Q: What does r²SCAN give for Ir2ZnB2 (I4/mmm)?
A: The phonon-limited resistivity at 300 K is 11 μΩ cm.

Q: What does r²SCAN + SOC give for Ba2TeSe (R-3m)?
A: The undoped Seebeck coefficient with scattering by density of states (900 K) is -481 μV/K.

Q: What does HSE06 + SOC give for BeGeAsP (Cc)?
A: The undoped Seebeck coefficient (best conducting, 900 K) is 138 μV/K, the undoped Seebeck coefficient (second, 900 K) is -56 μV/K and the undoped Seebeck coefficient (third, 900 K) is 84 μV/K.

Task: estimate the r²SCAN result for Ba3LaIrO6 (R-3c).
Answer: vibrational free energy (50 K) 46 meV/atom, vibrational free energy (100 K) 43 meV/atom, vibrational free energy (200 K) 28 meV/atom, vibrational free energy (298 K) 4 meV/atom, vibrational free energy (600 K) -109 meV/atom and vibrational free energy (1000 K) -317 meV/atom